A surface Al atom (bonded to 3 N, and to Cl of the adsorbate; 0.1 Å above the adsorbate-free surface's top heavy atom) beside reacted SiCl4 (split into Cl3Si (on Al and N) and Cl (on Al)) on bare AlN(10-10) surface (θ = 1.08 nm⁻²) was studied in r²SCAN on r²SCAN+rVV10 geometries (remark: other products may be lower), where its Bader charge of Al (ground state) equals 2.41 e and its Bader charge of Al (with the core hole, counting its charge) equals 2.66 e.
A surface Al atom (bonded to F and 4 O, and to O of the adsorbate; 1.8 Å below the adsorbate-free surface's top heavy atom) beside intact adsorbed MeOH on F-terminated amorphous Al2O3 (7.2 F nm⁻²) (θ = 0.90 nm⁻²) was studied in r²SCAN on r²SCAN+rVV10 geometries (remark: one small patch, and a learned potential made the glass; the surface is metastable, as it has a lower form), where its Bader charge of Al (ground state) equals 2.53 e and its Bader charge of Al (with the core hole, counting its charge) equals 2.99 e.